DFT results

Calculations on Sc3Rh7P4 (C2/m) with r2SCAN yield a density of states at the Fermi level of 0.54 per eV per atom.